DFT results

Task: estimate the r2SCAN+rVV10 result for SnMg<sub>2</sub>AgSe<sub>4</sub> (I-42m).
Answer: ρλ figure of merit along the worst transport axis 160 ×10⁻¹⁶ Ω m² and transport spin polarization -27 %

Q: What does DFT-r2SCAN give for Au<sub>2</sub>Ho (I4/mmm)?
A: The imaginary part of the dielectric constant due to interband transitions at 0.5 eV is 6.0, the imaginary part of the dielectric constant due to interband transitions at 0.75 eV is 8.8, the imaginary part of the dielectric constant due to interband transitions at 1 eV is 9.4, the imaginary part of the dielectric constant due to interband transitions at 1.25 eV is 13, the imaginary part of the dielectric constant due to interband transitions at 1.5 eV is 18 and the imaginary part of the dielectric constant due to interband transitions at 2 eV is 23.

Task: estimate the DFT-r2SCAN result for Nb<sub>2</sub>HfMgN<sub>4</sub> (P2/m).
Answer: abs(C<sub>Q</sub>) for Hf 287 MHz and frequency of the uppermost Hf NQR line 58.7 MHz

Q: What does DFT-r2SCAN give for AgScLa<sub>2</sub> (Imm2)?
A: The unscreened Drude plasma energy is 2.95 eV, the lowest principal unscreened plasma frequency is 2.56 eV, the lowest plasmon energy ħω_pl is 10.90 eV, the −ε<sub>1</sub>/ε<sub>2</sub> at 633 nm is 0.43, the solar absorptivity of the opaque material is 35 % and the daylight transmission at 10 nm thickness is 25 %.

Task: estimate the DFT-HSE06 result for PaIrSn (F-43m).
Answer: theoretical E<sub>g</sub> 0.9 eV

Q: What does DFT-r2SCAN give for InZn<sub>2</sub>Ca (Fm-3m)?
A: The density of states at the Fermi level is 0.27 per eV per atom.

Q: What does DFT-r2SCAN give for RhBa<sub>4</sub>O<sub>6</sub> (I4/mmm)?
A: The daylight transmission at 10 nm thickness is 82 %, the spectral extent of optical hyperbolicity is 0.65 eV and the mean interband ε″ (800–2500 nm) is 0.51.

Q: What does DFT-r2SCAN give for Na<sub>3</sub>H<sub>5</sub>S<sub>4</sub>O<sub>16</sub> (P1)?
A: The bandgap (r2SCAN, SOC not included) is 6.56 eV.

Q: What does r2SCAN+rVV10 give for Sn<sub>3</sub>Ag<sub>2</sub>Br<sub>8</sub> (C2/m)?
A: The number of electrons in occupied 4d states per Ag atom is 9.9, the DOS-weighted average of E − E<sub>VBM</sub> over occupied Ag 4d states is -2.77 eV, the number of electrons in occupied 5s states per Sn atom is 2.0, the DOS-weighted average of E − E<sub>VBM</sub> over occupied Sn 5s states is -5.10 eV, the number of electrons in occupied 5p states per Sn atom is 1.4 and the number of electrons in occupied 4p states per Br atom is 5.4.

Task: estimate the DFT-r2SCAN result for AlCu<sub>2</sub>LaGe (P4/nmm).
Answer: abs(C<sub>Q</sub>) for Al 4.99 MHz, frequency of the uppermost Al NQR line 1.50 MHz, principal EFG component V<sub>zz</sub> at the Ge site 3.88 ×10²¹ V/m², η<sub>Q</sub>(Ge) 0.00, abs(C<sub>Q</sub>) for Ge 18.4 MHz and frequency of the uppermost Ge NQR line 3.07 MHz

Q: What does r2SCAN+rVV10 give for SnMgRb<sub>2</sub>Se<sub>4</sub> (I-42m)?
A: The energy separation between the two highest valence bands is 0.00 eV.

Task: estimate the DFT-HSE06 result for C<sub>20</sub>H<sub>13</sub>I (R-3).
Answer: theoretical E<sub>g</sub> 4.0 eV

Task: estimate the DFT-r2SCAN result for Sr4Pd4O11 (Pm).
Answer: average QTAIM atomic volume of Sr 15.7 Å^3, average QTAIM atomic volume of Pd 12.8 Å^3 and average QTAIM atomic volume of O 12.1 Å^3

Q: What does DFT-r2SCAN give for the samarium silver silicide SmAg₂Si₂ (I4/mmm)?
A: The plasma frequency ω<sub>p</sub> is 4.44 eV, the √⟨v_F²⟩ is 8.47 ×10⁵ m/s, the λ × ρ<sub>0</sub> is 21.7 ×10⁻¹⁶ Ω m², the smallest intraband plasma frequency is 4.13 eV, the largest principal value of ω<sub>p</sub> is 4.58 eV and the ρ<sub>0λ</sub> along the best axis is 21.7 ×10⁻¹⁶ Ω m².

Q: What does DFT-r2SCAN give for Ni<sub>6</sub>Sc<sub>3</sub>Ge<sub>2</sub> (Im-3m)?
A: The real part of the dielectric constant at a wavelength of 633 nm is -14 and the ε<sub>2</sub> at 633 nm is 30.

Task: estimate the DFT-r2SCAN result for Zn<sub>2</sub>Pt<sub>2</sub>Mn (Cmmm).
Answer: volume dependence of the magnetic moment, ∂ln m/∂ln V 0.39 and inverse volume compressibility 152 GPa